Within rev-vdW-DF2, the reaction Ru(EtCp)(dmpd)* → Ru(CH3C(CH)CHC(CH2)CH3)(EtCp)* + H* on Ru(0001) precovered with 7.5 O per nm² (1.59 nm² cell, dmpd: 2,4-dimethylpentadienyl) is found to have a transition-state C–H bond length for the bond being broken of 1.59 Å, a magnitude of the TS imaginary frequency with the slab atoms held fixed of 951 cm⁻¹, a q_Bader(ads) at the TS of 0.20 e and a ZPVE correction to the forward barrier height of -0.25 eV.